MgO8Cl2 (P2_1/c), N atom occupying an O lattice site (site 4 of 4), 1 out of 32 by HSE06 hybrid DFT -> calculated widest gap in the density of states around EF 4.182 eV, calculated energy of the lowest unoccupied state relative to the highest occupied state 2.753 eV, total magnetic moment per cell 1 Bohr magnetons, maximum spin magnetic moment on a single atom 0.522 Bohr magnetons